SbSeI (space group Pnma), +0.75% biaxial strain in the (001) plane | DFT-LDA | energy relative to the unstrained cell: 0.433 meV/atom | mean in-plane stress, positive in tension: 0.343 GPa
Ga6NP5 (space group P3m1), +1% biaxial strain in the (0001) plane, other dimensions held | GFN1-xTB (tight binding) | energy relative to the unstrained cell: 2.231 meV/atom | mean in-plane stress, positive in tension: 1.661 GPa
HfCu4Zn (space group F-43m), -1.5% uniaxial strain along [110] | PET-OMat-S (machine-learned potential) | energy relative to the unstrained cell: 1.603 meV/atom | uniaxial stress, positive in tension: -2.500 GPa
Sb4Te3 (space group R-3m), +1.8% shear strain between [11-20] and [0001] | DFT (PBEsol) | energy relative to the unstrained cell: 1.331 meV/atom | shear stress: 0.779 GPa
H3GaNF3 (space group Aem2), +2.25% biaxial strain in the (010) plane | PET-OMat-S+D3(BJ) (machine-learned potential) | energy relative to the unstrained cell: 2.125 meV/atom | mean in-plane stress, positive in tension: 1.612 GPa
SiO2 (space group P1), +2% uniaxial strain along [100], other dimensions held | PET-OMat-S+D3(BJ) (machine-learned potential) | energy relative to the unstrained cell: 2.619 meV/atom | uniaxial stress, positive in tension: 2.465 GPa
MgHg5S2Te4 (space group P3m1), -1.2% biaxial strain in the (0001) plane | DFT-LDA | energy relative to the unstrained cell: 2.330 meV/atom | mean in-plane stress, positive in tension: -0.993 GPa
SnS2, atomically thin sheet, +1% biaxial strain in its plane | PBEsol+D3(BJ) | energy relative to the unstrained cell: 2.084 meV/atom | mean in-plane stress, positive in tension: 0.912 N/m
In3Ga3PAs5 (space group R3), +1% uniaxial strain along [0001] | vdW-DF2 | energy relative to the unstrained cell: 0.744 meV/atom | uniaxial stress, positive in tension: 0.872 GPa
FePt3Ni8 (space group P2/m), +3% biaxial strain in the (100) plane | SevenNet-l3i5 (machine-learned potential) | energy relative to the unstrained cell: 17.69 meV/atom | mean in-plane stress, positive in tension: 7.370 GPa
SrHOF (space group P6_3mc), +4.5% shear strain between [1-100] and [11-20] | r2SCAN meta-GGA | energy relative to the unstrained cell: 1.696 meV/atom | shear stress: 0.903 GPa
rutile SnO2, +1.6% uniaxial strain along [110], other dimensions held | DFT (PBEsol) | energy relative to the unstrained cell: 3.410 meV/atom | uniaxial stress, positive in tension: 5.866 GPa
h-WO3 (space group P6/mmm), +3.38% shear strain between [1-100] and [0001] | DFT (PBEsol) | energy relative to the unstrained cell: 3.212 meV/atom | shear stress: 2.017 GPa
HfO2 (space group Pca2_1), +3.38% shear strain between [010] and [001] | r2SCAN meta-GGA | energy relative to the unstrained cell: 3.854 meV/atom | shear stress: 3.274 GPa
YCu4Al2 (space group I4/mmm), -2.4% biaxial strain in the (001) plane | PET-MAD-S 1.6 (machine-learned potential) | energy relative to the unstrained cell: 15.64 meV/atom | mean in-plane stress, positive in tension: -7.423 GPa
4H-ZnS, +1% biaxial strain in the (11-20) plane | HSE06 hybrid DFT (remark: doubtful: the reference from which the result counts may be unsound) | energy relative to the unstrained cell: 1.467 meV/atom
AlMn (space group P4/mmm), -1.2% biaxial strain in the (001) plane | PET-OMat-S (machine-learned potential) (remark: not the ground state; doubtful: it relaxed to a cell whose proportions differ from the given one's by over 8%) | energy relative to the unstrained cell: 3.124 meV/atom | mean in-plane stress, positive in tension: -3.211 GPa
Cu3Ag2Sn (space group Amm2), +2.4% uniaxial strain along [100] | PET-OMat-S (machine-learned potential) | energy relative to the unstrained cell: 1.032 meV/atom | uniaxial stress, positive in tension: 1.036 GPa
Pt9AuSn2 (space group P4/mmm), +1% biaxial strain in the (001) plane | DFT (PBEsol) (remark: doubtful) | energy relative to the unstrained cell: 1.514 meV/atom
21R-SiC, -1% uniaxial strain along [1-100] | DFT (PBEsol) | energy relative to the unstrained cell: 1.528 meV/atom | uniaxial stress, positive in tension: -4.674 GPa
wurtzite-stannite Cu2CdGeS4 (space group Pmn21), -0.5% biaxial strain in the (010) plane | PET-MAD-S 1.6 (machine-learned potential) | energy relative to the unstrained cell: 0.338 meV/atom | mean in-plane stress, positive in tension: -0.560 GPa
Ga4AlInN6 (space group Cmmm), +1.6% uniaxial strain along [001], other dimensions held | DFT (PBEsol) | energy relative to the unstrained cell: 2.529 meV/atom | uniaxial stress, positive in tension: 5.000 GPa
In8AlGaP6Sb4 (space group C2), +3% shear strain between [100] and [010] | PET-OMAD-S+D3(BJ) (machine-learned potential) | energy relative to the unstrained cell: 2.517 meV/atom | shear stress: 0.997 GPa
Zr5TaGe4 (space group P4/m), +2% biaxial strain in the (001) plane, other dimensions held | r2SCAN meta-GGA | energy relative to the unstrained cell: 15.77 meV/atom | mean in-plane stress, positive in tension: 6.427 GPa
brownmillerite Sr2In2O5, +1.6% biaxial strain in the (100) plane, other dimensions held | r2SCAN meta-GGA | energy relative to the unstrained cell: 5.452 meV/atom | mean in-plane stress, positive in tension: 3.691 GPa
GaSb3S3Te3 (space group Pm), -1% uniaxial strain along [010] | r2SCAN+D3(BJ) | energy relative to the unstrained cell: 0.742 meV/atom | uniaxial stress, positive in tension: -0.853 GPa
HfZrIr2Co2In2 (space group P-4m2), -1.6% biaxial strain in the (001) plane | SevenNet-0 (machine-learned potential) | energy relative to the unstrained cell: 1.116 meV/atom | mean in-plane stress, positive in tension: -0.683 GPa
As2Se3 (space group C2/m), -1% uniaxial strain along [010] | rev-vdW-DF2 | energy relative to the unstrained cell: 0.663 meV/atom | uniaxial stress, positive in tension: -0.868 GPa
CoNiP (space group P4/nmm), +1.5% biaxial strain in the (100) plane | MACE-MPA-0 (machine-learned potential) | energy relative to the unstrained cell: 3.837 meV/atom | mean in-plane stress, positive in tension: 3.645 GPa
TiNbNi2Zn2 (space group P-3m1), -0.75% biaxial strain in the (0001) plane | SevenNet-l3i5 (machine-learned potential) | energy relative to the unstrained cell: 1.303 meV/atom | mean in-plane stress, positive in tension: -1.963 GPa
TiSi3O8 (space group P2/m), +1% biaxial strain in the (001) plane | rigid-ion Morse (force field) | energy relative to the unstrained cell: 2.935 meV/atom | mean in-plane stress, positive in tension: 5.230 GPa
RhNi4 (space group I4/mmm), +2% biaxial strain in the (001) plane | SevenNet-l3i5 (machine-learned potential) | energy relative to the unstrained cell: 3.122 meV/atom | mean in-plane stress, positive in tension: 1.895 GPa